Simulation summary

Q: What does r2SCAN give for MnP-type platinum silicide (010) (7.2 Å thick layer) (remark: doubtful: it includes the strain energy of another functional's geometry)?
A: The specific surface energy is 1.58 J/m2.

Q: What does optB88-vdW give for a sheet of AlN?
A: The ionization potential (IP) is 5.58 eV.

Task: estimate the r2SCAN result for a neutral missing Si atom (site 1 of 2) in kyanite (Al₂SiO₅) (periodic cell with 32 atoms).
Answer: computed largest gap near E_F 4.154 eV and computed gap between the highest occupied and lowest unoccupied levels 1.217 eV
In the lab, undoped Al2SiO5 (kyanite, P-1) shows a band gap of 9.4 eV (300 K, normal-incidence specular reflectance).

Q: What does MS2 give for the (0001) surface of α-quartz GeO2 (P3221) (9.6 Å film)?
A: The computed energy gap is 3.84 eV.
As measured, bulk GeO2 (hexagonal, quartz type, P3121) has a band gap of 6.6 eV.